DFT results

Compound	Space group	Functional	Remark	Energy of mixing from ZrGe2SiO8 and ZrHf2SiO8 in the Pmmm structure [meV/atom]
HfZrGeSiO8	#47	AM05	doubtful: the cell and its end members may not have kept one structure	20.63